Simulation summary

## O vacancy near the o-Hf0.5Zr0.5O2(100)/a-SiO2 interface, at a depth of 5.7 Å in amorphous SiO2 from interface 1
r²SCAN results
remark: one site in one model; a metastable level in HSE06; includes a wider rearrangement of the stack; the same calculation in HSE06 missed its lab check
transition level above valence band of orthorhombic Hf0.5Zr0.5O2 (+2/+1): 2.53 eV
transition level above valence band of orthorhombic Hf0.5Zr0.5O2 (+1/0): 2.39 eV